With r2SCAN ΔSCF on r2SCAN+rVV10 geometries, we obtain for a C atom (in C6O5W; bonded to W, and to N of the surface) of reacted W(CO)6 (split into C6O5W (on Ga and N) and O (on Ga)) on clean GaN(10-10) surface (coverage 1.01 per nm²) (remark: its lab check passed, but had no case like this; other products may be lower; less sure, as electrons probably drifted into a level that the hole pulls down) a C 1s binding energy (referenced to the vacuum level of the adsorbate-free surface, calibrated to one measured line) of 290.26 eV.